{"formula": "PdSi", "sg": "P213", "case": "(001) surface, 4.9 Å film", "xc": "PBEsol", "E_vac − E_F [eV]": 4.79}